Within PBEsol, tantalum at the Σ17 (410)[001] symmetric tilt boundary in face-centered cubic copper (one solute atom per 0.79 nm²) (remark: the same calculation in r2SCAN missed its lab check) is found to have a lowest segregation energy, referenced to a substitutional site in bulk Cu (negative values favour segregation) of -1.09 eV.